1. initially bare rutile TiO2(110), after replacing 3.5 O per nm² by 2 Cl each, 1.15 nm² cell: r2SCAN+rVV10 (remark: from a provisional projection; sensitive to the slab's thickness) mean Cl-Ti ICOHP for added Cl bonded to 1 Ti -4.91 eV, ⟨ICOBI⟩(Cl–Ti), added Cl, CN_Ti = 1 1.06